Calculated properties

When orthorhombic Y2Cu2Ga (Cmmm, #65) is calculated with r²SCAN, the density of electronic states g(E) within roughly 0.2 eV on either side of the Fermi level is 0.604 states/eV per atom.
When hexagonal Ti2VB6 (P6/mmm, #191) is calculated with r2SCAN-L, the density of electronic states g(E) within roughly 0.2 eV on either side of the Fermi level is 0.283 states/eV per atom.
We ran SCAN on ThCr2Si2-type LaPd2As2 and found that its density of electronic states g(E) within roughly 0.2 eV on either side of the Fermi level is 0.312 states/eV per atom.
We ran PBEsol on rhombohedral LuAuF6 (R-3, #148) (remark: doubtful) and found that its density of electronic states g(E) within roughly 0.2 eV on either side of the Fermi level is 0.813 states/eV per atom.
When orthorhombic Ga5N4Sb (Imm2, #44) is calculated with optB88-vdW, the density of electronic states g(E) within roughly 0.2 eV on either side of the Fermi level is 0.108 states/eV per atom.
When NbCuAl (P4/nmm) is calculated with r2SCAN+SOC, the density of electronic states g(E) within roughly 0.2 eV on either side of the Fermi level is 0.520 states/eV per atom.
When trigonal IrAg2CuAl4 (P3m1, #156) (uniaxial [11-20] strain of -1.6%) is calculated with vdW-DF-cx, the density of electronic states g(E) within roughly 0.2 eV on either side of the Fermi level is 0.231 states/eV per atom.
When tetragonal Ir3Ru (P4/mmm, #123) is calculated with HISS, the density of electronic states g(E) within roughly 0.2 eV on either side of the Fermi level is 0.643 states/eV per atom and the Fermi-surface average of v_F is 8.432 10⁵ m/s.
We ran SCAN+rVV10 on Al3Zr (P4/mmm) (on the lattice of Mg3Zr) and found that its density of electronic states g(E) within roughly 0.2 eV on either side of the Fermi level is 0.741 states/eV per atom and its Fermi-surface average of v_F is 4.440 10⁵ m/s.
When YCuIn (P63/mmc) is calculated with vdW-DF-C09, the density of electronic states g(E) within roughly 0.2 eV on either side of the Fermi level is 0.624 states/eV per atom.
We ran LDA on tetragonal NbRuNiAl (I-4m2, #119) (pressurized to 2 GPa) and found that its density of electronic states g(E) within roughly 0.2 eV on either side of the Fermi level is 0.677 states/eV per atom and its Fermi-surface average of v_F is 2.398 10⁵ m/s.
When tetragonal ScZrCoZn (P4mm, #99) (applied [001]–[100] shear of +3%) is calculated with mBEEF, the density of electronic states g(E) within roughly 0.2 eV on either side of the Fermi level is 0.703 states/eV per atom, the Fermi-surface average of v_F is 2.894 10⁵ m/s, the spin polarization near E_F is -1.11 % and the max. atomic spin moment m_s is 1.509 μ_B.
When cubic GaPd2Cu (Fm-3m, #225) is calculated with r²SCAN, the density of electronic states g(E) within roughly 0.2 eV on either side of the Fermi level is 0.407 states/eV per atom and the Fermi-surface average of v_F is 7.529 10⁵ m/s.
We ran r²SCAN on orthorhombic TaRh2 (Cmcm, #63) ((010) in-plane biaxial strain of -1.2%) and found that its density of electronic states g(E) within roughly 0.2 eV on either side of the Fermi level is 0.622 states/eV per atom, its ΔE vs. the undeformed cell is 5.238 meV per atom and its average in-plane stress (tensile positive) is -4.719 GPa.
We ran optB88-vdW on V2Nb2CN3 (Amm2) and found that its density of electronic states g(E) within roughly 0.2 eV on either side of the Fermi level is 0.531 states/eV per atom.
When tetragonal TaNbMn2 (P4/mmm, #123) (same cell size and shape as HfNbMn2) is calculated with r2SCAN+rVV10, the density of electronic states g(E) within roughly 0.2 eV on either side of the Fermi level is 0.265 states/eV per atom.